Calculations on CaPdP (P63/mmc) ((10-10) plane strained biaxially by -1%) with DFT (PBEsol) yield a density of states within about 0.2 eV of the Fermi level of 0.622 states/eV per atom, an energy relative to the unstrained cell of 1.759 meV/atom and a mean in-plane stress, positive in tension of -1.398 GPa.

Calculations on SrRh2SiGe (I4mm) with hybrid DFT (HSE06) yield a density of states within about 0.2 eV of the Fermi level of 0.220 states/eV per atom, a shear modulus (Hill average) of 70.66 GPa, a Young's modulus (Hill average) of 169.0 GPa, an energy relative to the Cm structure of -2.45 meV/atom, a Poisson's ratio (Hill average) of 0.196 and a longitudinal speed of sound in a polycrystal of 5.115 km/s.

Calculations on MnSn2 (I4/mmm) with hybrid DFT (HSE06) (remark: not the ground state; doubtful: it relaxed to a cell whose proportions differ from the given one's by over 8%) yield a density of states within about 0.2 eV of the Fermi level of 0.452 states/eV per atom, a spin polarisation near the Fermi level of -31.49 %, an elastic constant C11 of 77.15 GPa, an elastic constant C12 of 31.31 GPa, an elastic constant C13 of 41.68 GPa and an elastic constant C33 of 47.32 GPa.

With DFT (r2SCAN), we obtain for Hg2CuTi-type Ti2FeGa (uniaxial strain ε = +2.4% along [111]) a density of states within about 0.2 eV of the Fermi level of 1.591 states/eV per atom, a mean Fermi velocity of 1.481 10⁵ m/s, an energy relative to the unstrained cell of 2.159 meV/atom and a uniaxial stress, positive in tension of 2.408 GPa.

With DFT (r2SCAN), we obtain for CuIr7 (Fm-3m) (-1% biaxial strain in the (001) plane) a density of states within about 0.2 eV of the Fermi level of 1.254 states/eV per atom, an energy relative to the unstrained cell of 4.448 meV/atom and a mean in-plane stress, positive in tension of -5.277 GPa.

In experiments on HfN (cubic, Fm-3m), the shear modulus is 202 GPa. In experiments on HfN (rock salt, Fm-3m), the Young's modulus is 498 GPa (orientation average from single-crystal elastic constants). With DFT (r2SCAN), we obtain for HfN (P63/mmc) (initialized in the NiAs-type phase) a density of states within about 0.2 eV of the Fermi level of 0.312 states/eV per atom, a mean Fermi velocity of 5.442 10⁵ m/s, a shear modulus (Hill average) of 139.2 GPa, a Young's modulus (Hill average) of 353.8 GPa, an elastic constant C11 of 459.6 GPa and an elastic constant C12 of 110.5 GPa.

With HSE03, we obtain for Mn6NiBi2 (P-62m) ((10-10) plane strained biaxially by -3%) a density of states within about 0.2 eV of the Fermi level of 0.210 states/eV per atom, a largest spin moment on one atom of 4.482 μB, an energy relative to the unstrained cell of 8.322 meV/atom and a mean in-plane stress, positive in tension of -2.267 GPa.

When UPt2Si2 (P4/nmm) is measured, the ordered moment is 1.67 μB (for U). Calculations on UPt2Si2 (P4/nmm) with AM05 yield a density of states within about 0.2 eV of the Fermi level of 1.888 states/eV per atom, a spin polarisation near the Fermi level of 77.88 % and a largest spin moment on one atom of 1.874 μB.

Calculations on Sr2TiIrO6 (C2/m) with BEEF-vdW yield a density of states within about 0.2 eV of the Fermi level of 0.458 states/eV per atom.

With MS2, we obtain for HfTaVN3 (P3m1) (on the lattice of HfTaNbN3) a density of states within about 0.2 eV of the Fermi level of 0.606 states/eV per atom.

Calculations on Pd2Ge (P4/nmm) ((001) plane strained biaxially by -1.2%) with DFT (r2SCAN) yield a density of states within about 0.2 eV of the Fermi level of 0.164 states/eV per atom, an energy relative to the unstrained cell of 3.550 meV/atom and a mean in-plane stress, positive in tension of -3.064 GPa.

With SOGGA, we obtain for Nb5WCo4 (P4/mmm) (uniaxial strain ε = -0.75% along [001]) a density of states within about 0.2 eV of the Fermi level of 1.082 states/eV per atom, an energy relative to the unstrained cell of 0.715 meV/atom and a uniaxial stress, positive in tension of -1.963 GPa.

Calculations on Ti5Mg2 (C2/m) with DFT (PBEsol) yield a density of states within about 0.2 eV of the Fermi level of 1.288 states/eV per atom.

Calculations on Hf2Sn2C3O (R-3m) (at 15 GPa) with DFT (PBEsol) yield a density of states within about 0.2 eV of the Fermi level of 0.308 states/eV per atom, a shear modulus (Hill average) of 119.8 GPa, a Young's modulus (Hill average) of 309.3 GPa, an elastic constant C11 of 476.8 GPa, an elastic constant C12 of 150.0 GPa and an elastic constant C13 of 146.5 GPa.

Calculations on ZrSnPtSe6 (P3m1) with rev-vdW-DF2 yield a density of states within about 0.2 eV of the Fermi level of 0.146 states/eV per atom.

Calculations on Pt2Ni3Al5 (C2/m) ((001) plane strained biaxially by +3%, remaining dimensions unchanged) with DFT (r2SCAN) yield a density of states within about 0.2 eV of the Fermi level of 0.388 states/eV per atom, an energy relative to the unstrained cell of 28.80 meV/atom and a mean in-plane stress, positive in tension of 11.07 GPa.

With hybrid DFT (HSE06), we obtain for MgGa (C2/m) a density of states within about 0.2 eV of the Fermi level of 0.326 states/eV per atom and a mean Fermi velocity of 11.59 10⁵ m/s.

Calculations on Ba2Zr2N5 (P4/mmm) with DFT (r2SCAN) yield a density of states within about 0.2 eV of the Fermi level of 0.621 states/eV per atom.

Calculations on CsCl-type LaIn (Pm-3m) with DFT (PBEsol) yield a density of states within about 0.2 eV of the Fermi level of 0.574 states/eV per atom and a mean Fermi velocity of 3.282 10⁵ m/s.

Calculations on VRh (P4/mmm) (at 12 GPa) with hybrid DFT (HSE06) yield a density of states within about 0.2 eV of the Fermi level of 0.738 states/eV per atom and a mean Fermi velocity of 6.246 10⁵ m/s.

With DFT (LDA), we obtain for PtCoSn (C2/m) a density of states within about 0.2 eV of the Fermi level of 0.944 states/eV per atom, a spin polarisation near the Fermi level of -50.27 % and a largest spin moment on one atom of 0.882 μB.

With DFT (r2SCAN), we obtain for ZrPd2Sb (P63/mmc) (lattice parameters set to ZrNi2Sb values) a density of states within about 0.2 eV of the Fermi level of 0.493 states/eV per atom, a shear modulus (Hill average) of 77.94 GPa, a Young's modulus (Hill average) of 215.9 GPa, an elastic constant C11 of 452.9 GPa, an elastic constant C12 of 329.7 GPa and an elastic constant C13 of 230.6 GPa.

With r2SCAN+rVV10, we obtain for WMo2Ni2 (I4mm) (-2.4% axial strain along [001] at fixed cross-section) a density of states within about 0.2 eV of the Fermi level of 0.296 states/eV per atom.

With WC, we obtain for TaCoNi2 (Amm2) (+3% biaxial strain in the (001) plane) a density of states within about 0.2 eV of the Fermi level of 0.478 states/eV per atom.

With DFT (LDA), we obtain for PdZn (Pmmn) a density of states within about 0.2 eV of the Fermi level of 0.318 states/eV per atom and a mean Fermi velocity of 8.205 10⁵ m/s.

With DFT (r2SCAN), we obtain for ZnIrBr6 (R-3) a density of states within about 0.2 eV of the Fermi level of 0.666 states/eV per atom.

With DFT (PBEsol), we obtain for MnRhNi6 (Fmmm) a density of states within about 0.2 eV of the Fermi level of 1.485 states/eV per atom, a spin polarisation near the Fermi level of -29.87 % and a largest spin moment on one atom of 3.176 μB.

With hybrid DFT (HSE06), we obtain for Ta3Ni2 (I4/mmm) a density of states within about 0.2 eV of the Fermi level of 0.570 states/eV per atom.

With PBEsol+U+D3(BJ), we obtain for LaSc2ZnN (P4/mmm) a density of states within about 0.2 eV of the Fermi level of 0.816 states/eV per atom, a shear modulus (Hill average) of 55.85 GPa, a Young's modulus (Hill average) of 140.5 GPa, an elastic constant C11 of 186.6 GPa, an elastic constant C12 of 78.24 GPa and an elastic constant C13 of 31.62 GPa.

Calculations on Nb3V (Cmcm) (uniaxial strain ε = -1% along [001]) with DFT (LDA) yield a density of states within about 0.2 eV of the Fermi level of 1.510 states/eV per atom.

With BEEF-vdW, we obtain for TiFe2Cd (P4/mmm) (remark: doubtful) a density of states within about 0.2 eV of the Fermi level of 0.684 states/eV per atom, a mean Fermi velocity of 2.178 10⁵ m/s, a spin polarisation near the Fermi level of -79.29 %, a largest spin moment on one atom of 1.560 μB, a magnetocrystalline anisotropy (positive for an easy axis) of 0.132 meV/atom and a magnetocrystalline anisotropy per volume (positive for an easy axis) of 1.559 MJ/m³.

Calculations on Co5Al (P-62m) with DFT (r2SCAN) yield a density of states within about 0.2 eV of the Fermi level of 0.657 states/eV per atom, a spin polarisation near the Fermi level of -56.67 % and a largest spin moment on one atom of 1.787 μB.